We ran HSE12s on IrGe2 [Pnnm] and found that its average volume per atom is 16.9 A^3/atom.
When Zr3Ga [Pm-3n, #223] is calculated with LDA, the formation energy per atom is -0.36 eV atom⁻¹.
We ran r2SCAN+D3(BJ) on Sr4TeSe3 [P4/mmm, #123] and found that its theoretical bandgap is 2.34 eV.
We ran r2SCAN on Ni2PtAl3 [Cmmm, #65] and found that its lowest ω_opt(Γ) (< 0 if imaginary) is 94.36 1/cm.